Compound; Case; Functional; Remark; Shortest C–H bond length [Å]; Largest bond length d(C–H) [Å]; r(C-C) [Å]; d(C–In) [Å]; Height above the topmost non-hydrogen atom of the adsorbate-free surface [Å]
hydroxylated wurtzite ZnO(0001), with 5.6 bridging OH per nm²; "C atom (in C6H15InN; bonded to 2 H, C and In) of the adsorbed product of the step O-H* + InMe2(dmp) → O-InMe(dmp)* + CH4 (dmp = 3-dimethylaminopropyl), coverage 0.92 per nm²"; r²SCAN+rVV10; "the slab has an unscreened polarization field; the product may have lower forms"; 1.09; 1.10; 1.53; 2.19; 2.0